{"compound": "one Cd atom on free-standing monolayer 1T-ZrS2 with one S vacancy in the upper face", "system": "where it lands from above, in a periodic sheet of 47 atoms", "method": "HSE06+rVV10 on r2SCAN+rVV10 geometries", "remark": "the spin state depends on the k-mesh", "E_HOMO − E_vac (atom side) [eV]": -5.01, "E_LUMO − E_vac (atom side) [eV]": -4.75}
{"compound": "Zr single atom on pristine InSe monolayer, free-standing", "system": "relaxed adsorbed position, 64 atoms per periodic cell of the sheet", "method": "HSE06+rVV10 on r2SCAN+rVV10 geometries", "remark": "the spin state depends on the k-mesh", "E_HOMO − E_vac (atom side) [eV]": -4.02, "E_LUMO − E_vac (atom side) [eV]": -3.81}
{"compound": "Cr adatom on monolayer 1H-MoS2 (free-standing, one S vacancy in the upper face) under 4% biaxial tension", "system": "adsorbed from above, 80-atom sheet supercell", "method": "r2SCAN+rVV10", "E_HOMO − E_vac (atom side) [eV]": -5.60, "E_LUMO − E_vac (atom side) [eV]": -5.05}
{"compound": "one Ga atom on substrate-free monolayer 1H-MoSe2 with one vacant Mo site", "system": "relaxed adsorbed position, 80 atoms per periodic cell of the sheet", "method": "r2SCAN+rVV10", "E_HOMO − E_vac (atom side) [eV]": -5.44, "E_LUMO − E_vac (atom side) [eV]": -4.88}